DFT results

At the PBEsol on HSE06 geometries level, the point defect Mn_Ge in Ge (at the measured lattice, charge -1, spin 2, about Cs symmetry, nucleus: Ge with 3 Ge at 2.43 to 2.44 Å and 1 Mn at 2.46 Å, 2.46 Å from the atom with the most spin) (remark: the isotropic part lacks core polarization) shows an isotropic hyperfine coupling A_iso of the ⁷³Ge nucleus of 1.22 MHz and a uniaxial part (A∥ − A_iso)/2 of the Ge-73 hyperfine tensor of 0.15 MHz.